Simulation summary

crystal; system; theory; remark; net s spin on the atom (in its PAW sphere) [electrons]; net p spin on the atom (in its PAW sphere) [electrons]
reduced-density amorphous InGaZnO4 (ρ = 5.24 g cm⁻³); "O atom (neighbours In at 2.11 Å (which has 4 O), In at 2.14 Å (4 O), In at 2.20 Å (5 O), In at 2.32 Å (6 O); 3.58 Å from the defect) at an O vacancy holding one H (charge 0; as H on metal; the missing O was bonded to 2 In and 1 Zn; nearest metals In at 1.8 Å, In at 1.9 Å, Zn at 2.2 Å, Zn at 2.5 Å and In at 3.5 Å)"; HSE06 on r²SCAN geometries; "a learned potential made the glass; this form is never the stable one in HSE06"; 0.005; 0.041